Calculated properties

| Crystal | Space group | System | Method | Result |
|---|---|---|---|---|
| ordered In0.25Ga0.25Al0.5P | Pmm2 | silicon replacing gallium (SiGa), 1-in-4 replacement | r²SCAN+rVV10 | computed maximum gap around the Fermi energy 1.665 eV; computed HOMO-LUMO gap 0.000 eV |
| HfZr2NbN4 (hafnium zirconium niobium nitride) | R-3m | carbon replacing nitrogen (CN) (next to 3 Hf and 3 Zr), 6.25% C substitution | r²SCAN+SOC | N(E) within ~0.4 eV of EF 0.295 states/eV per atom |
| Ge4Si11C | Cm | neutral Si vacancy (site 2 of 11), 32-atom cell | GGA-PBEsol | mean outward displacement of first-shell atoms from the defect site -0.254 Å; maximum change in position of a host atom 0.609 Å |
| tetragonal Sr2CoMoO6 | - | - | r²SCAN | computed band gap Eg 0.00 eV |
| ordered GaP0.6As0.4(100) slab | C2 | 4.4 Å slab | r²SCAN | electron affinity χ 4.62 eV |
| Mg3RhPd2Ga3 | P-62m | - | LDA | N(E) within ~0.4 eV of EF 0.389 states/eV per atom |
| Zr2S (zirconium sulfide) | P63/mmc | tin replacing zirconium (SnZr), 1-in-16 replacement | r²SCAN | unit-cell parameter a 3.434 Å; c-axis length 12.04 Å; average distance from the impurity site to the 3 nearest atoms 2.920 Å; ΔV/V (per-atom volumes) 0.280 % |
| ordered W0.5Mo0.5Ge2 | P4/mmm | - | HSEsol | N(E) within ~0.2 eV of EF 0.101 states/eV per atom |